DFT results

compound	system	theory	remark	result
amorphous HfO2 surface at a coverage of 6.7 OH per nm²	surface O atom (bonded to 2 H and Hf; donating 2 H bonds to O; 1.3 Å below the adsorbate-free surface's top heavy atom) beside reacted tBuCOOH (split into C5H9O2 (on Hf) and H (on O)), adsorbed at an areal density of 0.84/nm²	HSE06 ΔSCF on r2SCAN+rVV10 geometries	its lab check passed, but had no case like this; one small patch, and a learned potential made the glass; other products may be lower	core-level O 1s binding energy (from the vacuum level of the adsorbate-free surface, calibrated to one measured line) 538.34 eV; core-level O 1s binding-energy shift (relative to the substrate's own line) 3.99 eV
α-cristobalite SiO2(101) surface with 4.9 single silanol groups per nm²	O atom (in C8H12HfNO2; bonded to C and Hf; accepting an H bond from O; one of 2 alike) of the adsorbed product of the step O-Hf(C5H5)(NMe2)2* + HCOOH → O-Hf(C5H5)(NMe2)(O2CH)* + HNMe2 (earlier: HfCp(NMe2)3 binds at O-H and loses NMe2 as HNMe2), adsorbed at an areal density of 0.61/nm²	PBEsol ΔSCF on r2SCAN+rVV10 geometries	its lab check passed, but had no case like this; the product may have lower forms	core-level O 1s binding energy (from the vacuum level of the adsorbate-free surface, calibrated to one measured line) 538.04 eV; core-level O 1s binding-energy shift (relative to the substrate's own line) 0.10 eV
amorphous Al2O3 surface at a coverage of 7.2 OH per nm²	surface O atom (bonded to 2 H and Al; donating an H bond to Cl; 0.1 Å below the adsorbate-free surface's top heavy atom) beside reacted SiMeCl3 (split into CH3Cl2Si (on O) and Cl (with no bond to the surface)), adsorbed at an areal density of 0.90/nm²	r2SCAN ΔSCF on r2SCAN+rVV10 geometries	its lab check passed, but had no case like this; one small patch, and a learned potential made the glass; the surface is metastable, as it has a lower form; other products may be lower	core-level O 1s binding energy (from the vacuum level of the adsorbate-free surface, calibrated to one measured line) 539.43 eV; core-level O 1s binding-energy shift (relative to the substrate's own line) 3.40 eV; initial-state part of the O 1s shift (relative to the substrate's own line) 2.21 eV; final-state (screening) part of the O 1s shift (relative to the substrate's own line) 1.19 eV
clean TiN(100) surface	O atom (bonded to H and O, and to Ti of the surface) of intact adsorbed H2O2, adsorbed at an areal density of 0.86/nm²	r2SCAN ΔSCF on r2SCAN+rVV10 geometries	its lab check passed, but had no case like this; at best metastable, as a reacted form is lower	core-level O 1s binding energy (from the Fermi level, calibrated to one measured line) 533.57 eV
Ir(111), with a quarter layer of O in fcc hollows (2×2)	surface O atom (bonded to Ir, and to C and Si of the adsorbate; 1.1 Å above the adsorbate-free surface's top heavy atom) beside reacted SiMe3(NMe2) (split into C4H12NSi (on Ir and O) and CH3 (on O)), coverage 0.98 per nm²	PBEsol ΔSCF on r2SCAN+rVV10 geometries	its lab check passed, but had no case like this; other products may be lower	core-level O 1s binding energy (from the Fermi level, calibrated to one measured line) 532.48 eV
adsorbate-free Si(100) with buckled Si-Si dimers in a p(2×2) arrangement	O atom (bonded to C, and to Si of the surface) of intact adsorbed hexafluoroacetylacetone (enol), adsorbed at an areal density of 0.85/nm²	r2SCAN ΔSCF on r2SCAN+rVV10 geometries	its lab check passed, but had no case like this	core-level O 1s binding energy (from the vacuum level of the adsorbate-free surface, calibrated to one measured line) 537.48 eV
gaseous bis(1-dimethylamino-2-methyl-2-propoxo)tin (Sn(dmamp)2)	O atom (bonded to C and Sn; one of 2 alike), free molecule	PBEsol ΔSCF on r2SCAN+rVV10 geometries	-	core-level O 1s binding energy (from the vacuum level, calibrated to one measured line) 535.34 eV; core-level O 1s binding-energy shift (relative to O bonded to 2 H in gaseous H2O) -4.56 eV
Mo(110), with half a layer of O in threefold hollows (2×1)	O atom (in C5MoO5; bonded to C, and to Mo of the surface; O-C 1.18 Å, O-surface Mo 2.46 Å) of reacted Mo(CO)6 (split into C5MoO5 (on Mo and O) and CO (on Mo)), coverage 0.89 per nm²	RPBE ΔSCF on r2SCAN+rVV10 geometries	its lab check passed, but had no case like this; other products may be lower	core-level O 1s binding energy (from the Fermi level, calibrated to one measured line) 531.87 eV
HfO2 (monoclinic, (010) orientation) between TiN(001) electrode layers	O atom (bonded to 3 Hf at 2.06 to 2.18 Å; 4.4 Å into the monoclinic HfO2(010) from the electrode's outer plane) in a stack	r2SCAN ΔSCF	atoms' shifts narrowly missed their lab check; one small model of the interface; the stack has a lower, rebuilt form; the oxide's binding energies are probably too high	core-level O 1s binding energy (from the Fermi level, calibrated to one measured line) 531.67 eV
a-La2O3-coated a-SiO2	mean line of the regular O atoms inside the amorphous La2O3 in a stack	PBEsol ΔSCF on HSE06 geometries	one small model of the interface	core-level O 1s binding energy (from the valence band maximum of amorphous La2O3, calibrated to one measured line) 527.75 eV
Ru(0001), with a quarter layer of O in hcp hollows (2×2)	O atom (bonded to H and C; donating an H bond to O) of intact adsorbed CF3COOH, coverage 0.99 per nm²	PBEsol ΔSCF on r2SCAN+rVV10 geometries	its lab check passed, but had no case like this	core-level O 1s binding energy (from the Fermi level, calibrated to one measured line) 533.18 eV
clean RuAl(110) surface	O atom (bonded to C, and to Al and Ru of the surface) of intact adsorbed CF3COOH, adsorbed at an areal density of 1.00/nm²	RPBE ΔSCF on r2SCAN+rVV10 geometries	its lab check passed, but had no case like this	core-level O 1s binding energy (from the Fermi level, calibrated to one measured line) 531.38 eV
bare, unpassivated (-111) surface of the monoclinic polymorph of ZrO2	O atom (in C2H3O2; bonded to C, and to Zr of the surface; one of 2 alike) of reacted acetic acid (split into C2H3O2 (on Zr) and H (on O)), adsorbed at an areal density of 0.75/nm²	HSE06 ΔSCF on r2SCAN+rVV10 geometries	its lab check passed, but had no case like this; other products may be lower	core-level O 1s binding energy (from the vacuum level of the adsorbate-free surface, calibrated to one measured line) 537.11 eV; core-level O 1s binding-energy shift (relative to the substrate's own line) 1.93 eV
adsorbate-free Rh(111)	O atom (bonded to O, and to Rh of the surface) of intact adsorbed O2, adsorbed at an areal density of 1.01/nm²	PBEsol ΔSCF on r2SCAN+rVV10 geometries	-	core-level O 1s binding energy (from the Fermi level, calibrated to one measured line) 530.70 eV